compound & case & method & shortest bond from adsorbate C to surface Ir [Å] & C-H bond length within the adsorbate [Å] \\
\hline
CH on N-precovered Ir(111) (3.9 N/nm²) & surface cell area 1.03 nm² & rev-vdW-DF2 & 2.01 & 1.10 \\